Computed values

r2SCAN+rVV10 predicts that Rb4K6Tl5Cl15 (P4/mmm) has a magnetic moment per atom of 0.00 μB per atom. r2SCAN meta-GGA gives Ba2Mn2SbAsF2 (P4mm) (remark: or more) an effective hole mass mh* along the direction of largest mass of 50 m0. r2SCAN+rVV10 gives Mg2SbI (I-42d) a V/N of 35.5 Å^3/atom. r2SCAN meta-GGA gives LuScAl2O6 (Pmc21) a calculated density of 6.39 g/cm³, a formation energy with respect to competing phases of 31 meV/atom and a cohesion energy of 6.84 eV per atom.